DFT results

compound; symmetry; system; functional; remark; result; expt.
CaAgBi; P63mc; -; GGA-PBEsol; without LO-TO splitting; highest phonon wavenumber at q = 0 (without LO–TO splitting) 202 1/cm; -
hafnium indium carbide MAX phase; -; at 12 GPa; WC; -; density of electronic states g(E) within roughly 0.2 eV on either side of the Fermi level 0.245 states/eV per atom; -
Ni2AuIn; P4/mmm; -; GGA-PBEsol; -; bulk modulus B_0 171 GPa; -
In2AlGaNSb3; Pmm2; -; PET-OMat-S (machine-learned potential); doubtful: the cell and its end members may not have kept one structure; enthalpy of mixing ΔH_mix from the Pmm2 end members In2Al2NSb3 and In2Ga2NSb3 36.66 meV atom⁻¹; -
Si7C; Amm2; -; SCAN+rVV10; -; atomic volume 17.3 Å³ per atom; -
ordered AgTe0.25S1.75; P1; +1.2% biaxial strain in the (001) plane; r²SCAN; -; atomic volume 22.9 Å³ per atom; -
CdPbGeO4; Pmc2_1; -; HSE; -; E_form -0.85 eV/atom; -
In5P3AsSb; Cm; +2.25% biaxial strain in the (001) plane, other dimensions held; r²SCAN; -; "strain energy per atom 11.68 meV atom⁻¹; average in-plane normal stress (+ tensile, − compressive) 2.824 GPa"; -
In5NP3As; Imm2; -; r2SCAN+D3(BJ); -; atomic volume 23.5 Å³ per atom; -
CaLaPdZn2; Imm2; +2.4% biaxial strain in the (100) plane; GGA-PBEsol; -; lowest Γ-point phonon frequency excluding acoustic modes (imaginary reported as negative) 70.39 1/cm; -
Mg3Ir2RhSn3; P-62m; -; PET-OMAD-S (machine-learned potential); -; bulk modulus B_0 120 GPa; -
Nb2CSb; R-3m; -; WC; -; "density of electronic states g(E) within roughly 0.2 eV on either side of the Fermi level 0.708 states/eV per atom; ⟨v_F⟩ 4.149 10⁵ m/s"; -
Ti6W3Ni2Pd; Immm; -; r²SCAN; -; atomic volume 14.8 Å³ per atom; -
Hf5S3Se5Te2; P3m1; +4.5% biaxial strain in the (0001) plane, other dimensions held; rVV10; doubtful: the gap is so narrow that the bands may be crossed or inverted; calculated E_g^dir 0.324 eV; -
CoMo3; Immm; -; r²SCAN; without LO-TO splitting; highest phonon wavenumber at q = 0 (without LO–TO splitting) 258 1/cm; -
Ga5AlP4As2; P3m1; -1% uniaxial strain along [11-20]; WC; -; atomic volume 21.5 Å³ per atom; -
ZrHfNbN3; P3m1; -2.25% biaxial strain in the (0001) plane, other dimensions held; rev-vdW-DF2; -; "density of electronic states g(E) within roughly 0.2 eV on either side of the Fermi level 0.333 states/eV per atom; strain energy per atom 24.28 meV atom⁻¹; average in-plane normal stress (+ tensile, − compressive) -15.76 GPa"; -
Sn3SeS5; R3; -; r2SCAN+D3(BJ); -; E_form -0.57 eV/atom; -
Pb3CdS4; C2/m; -; GGA-PBEsol; -; "isotropic aggregate V_S 1.881 km s⁻¹; Debye characteristic temperature from elastic data 216.9 K"; -
VPbO2; R-3m; -; SevenNet-l3i5 (machine-learned potential); without LO-TO splitting; highest phonon wavenumber at q = 0 (without LO–TO splitting) 475 1/cm; -
Mg2HgZn5Se8; P3m1; -; HSE; -; "mass density 5.076 g/cm3; average distance from each atom to its closest neighbor 2.498 Å; lattice parameter a 4.109 Å; unit-cell edge length c 27.03 Å; average Se-site bond length (4 nearest neighbors) 2.524 Å"; -
MgInGa4O8; F-43m; -; HSE12s; -; calculated energy band gap 0.00 eV; -
NiAlPSe; R3m; -; r²SCAN; -; lowest Γ-point phonon frequency excluding acoustic modes (imaginary reported as negative) 79.41 1/cm; -
ScRhNiGa; F-43m; -; PET-OMat-S (machine-learned potential); -; atomic volume 14.6 Å³ per atom; -
In2Ga3As2Sb3; R3m; -; GAM; -; atomic volume 31.5 Å³ per atom; -
SrMg3O4; Cmmm; -; BEEF-vdW; -; E_form -2.60 eV/atom; -
Sn2PbSi; C2; on the lattice of Sn2GeSi; PET-MAD-S 1.6 (machine-learned potential); without LO-TO splitting; highest phonon wavenumber at q = 0 (without LO–TO splitting) 512 1/cm; -
K2TiRuO6; Fm-3m; -; r²SCAN; -; atomic volume 11.7 Å³ per atom; -
Cd3Se2Te; C2; on the lattice of Hg3Se2Te; HSE; -; calculated E_g^dir 0.711 eV; -
Sn7S5SeTe; R3m; -; GGA-PBEsol; -; "mass density 5.687 g/cm3; average distance from each atom to its closest neighbor 2.902 Å; lattice parameter a 4.141 Å; unit-cell edge length c 70.67 Å; average Sn-site bond length (6 nearest neighbors) 2.925 Å"; -
B1 gallium(III) nitride; -; -; HISS; -; calculated E_g^dir 5.511 eV; GaN (wurtzite, P63mc): band gap = 3.42 eV (300 K)
Ca2SnGeAs4; I-4; -; r²SCAN; -; lowest Γ-point phonon frequency excluding acoustic modes (imaginary reported as negative) 55.07 1/cm; -